At the r2SCAN ΔSCF on r2SCAN+rVV10 geometries level, a surface W atom (bonded to 10 W, and to N of the adsorbate; 0.1 Å above the adsorbate-free surface's top heavy atom; one of 4 alike) beside reacted Ta(NMe2)5 (split into C8H24N4Ta (on W) and C2H6N (on W)) on bare W(110) (coverage 0.88 per nm²) (remark: its lab check passed, but had no case like this; other products may be lower) shows a W 4f7/2 BE (vs. E$_{F}$, one-point calibration to experiment) of 31.24 eV, a W 4f7/2 core-level shift with respect to the substrate line of -0.15 eV, a W 4f7/2 initial-state shift vs. the substrate line of 0.04 eV and a screening component of the substrate-referenced tungsten 4f7/2 binding-energy shift of -0.19 eV.